First-principles data

Within rev-vdW-DF2, the reaction Ru(C6H6)(tmm)* → Ru(cyclo[CCHCHCHCHCH])(tmm)* + H* on Ru(0001) precovered with 7.5 CO per nm² (1.59 nm² cell, tmm: trimethylenemethane) (remark: this method missed its lab check on clean surfaces' barriers; any barrier to entering the layer is left out) is found to have an apparent activation energy relative to the gas-phase reactant of -1.00 eV.
the reaction H2O* → OH* + H* on Mo(110) precovered with 6.2 I per nm² (1.12 nm² cell) was studied in r2SCAN+rVV10//rev-vdW-DF2 (remark: the same calculation in rev-vdW-DF2 missed its lab check on clean surfaces' barriers; any barrier to entering the layer is left out), where its apparent activation energy relative to the gas-phase reactant equals 0.05 eV.